Task: estimate the one-shot HSE06 on r2SCAN+rVV10 orbitals and geometries result for an unsupported (100) nanosheet comprising 6 cationic layers of orthorhombic Pca21-Hf0.5Zr0.5O2 (polar axis c, Hf and Zr in alternate planes, 1×2 cell, bare, doped with 2 Gd for Hf and 1 O vacancy per 51 Å² cell, dopants in the second cation layer at the face with the lower vacuum level before doping) (remark: the same calculation in r2SCAN+rVV10 missed its lab check; the doped film is only metastable; the doped film is only metastable with the dopants in the middle).
Answer: energy of segregation from the middle of the film (negative if exothermic) -0.048 eV per Gd